otherwise clean Si(001)-(2×1) surface, band of the Si-Si stretch of SiH bonded to Ge and two Si (mixed with the motion of the slab's own bonds; one mode per cell) at the reacting site after the step SiH2* → SiH* + H* (bridging neighbouring atoms of two dimers in one row (Si and Ge)), 2.4 nm² cell | rev-vdW-DF2 (remark: the product may have lower forms) | harmonic frequency ω 466 cm⁻¹
zero-bias MIM junction of FE HfO2(001) (Pca2_1) with Ta(110) on both sides, 8 cation planes thick, bcc Ta strained to fit the film, abrupt single-domain model, polarization counted from cubic fluorite | RPBE on r²SCAN+rVV10 geometries (remark: the same calculation in r2SCAN+rVV10 missed its lab check; includes any change in the interface's bonding) | electron barrier change ΔΦn upon polarization switching (away from the electrode minus toward it) -0.46 eV
Pd5B2 [C2/c, no. 15], r2SCAN structure, axes b < c < a | PBEsol | ⟨vF⟩ 5.11 ×10⁵ m/s
Ta(CH3C(CH2)(CH3)N)* → Ta* + CH3C(CH2)(CH3)N* on the Si-terminated TaSi2(10-12) surface | RPBE//rev-vdW-DF2 (remark: the saddle has no imaginary mode on a rigid slab; the surface itself rearranges) | ETS − EIS, with the adsorbed reactant as initial state 1.68 eV
SiH2I2 adsorbed on the clean NiAl(110) surface, coverage 1.08 per nm², intact | r²SCAN+rVV10 (remark: this method missed its lab check; partly dissociated, with a bond stretched by over 18%) | energy of adsorption, negative when adsorption is favorable -2.18 eV
the gas-phase dissociation SiHFBr2 → SiHFBr + Br | B2GP-PLYP-D3(BJ)//ωB97X-D3(BJ) (remark: not checked against measurements) | ΔE_diss(0 K) 4.00 eV
AbbA BaC-stacked antiparallel heterobilayer of ZrSe2 on GaSe, sites lettered from the bottom, anions in capitals, strained to a common lattice | rev-vdW-DF2 with spin-orbit coupling (remark: not checked against measurements) | VBM at Γ relative to the vacuum level above -5.608 eV | share of the VBM partial charge density in layer 1 from the bottom 1 % | share of the VBM partial charge density in layer 2 from the bottom 99 % | energy of the conduction band bottom at M with the top-side vacuum level set to zero -5.341 eV | layer-projected weight of the conduction band minimum (CBM) on layer 1 from the bottom 1 % | layer-projected weight of the conduction band minimum (CBM) on layer 2 from the bottom 99 %
polar orthorhombic HfO2 (space group 29) with a cation-site Ti fraction of 12.5%, stress-free, one quasi-random Hf28Ti4O64 cell, uniform polarization reversal with oxygen crossing the cation planes, through Pbcm | LDA (remark: not checked against measurements) | polarization switching barrier 131.8 meV per formula unit | reaction energy of polarization switching, E_final − E_initial, without dopant rearrangement -0.1 meV per formula unit | c-axis spontaneous polarization, half the polarization change on switching 67.6 μC/cm2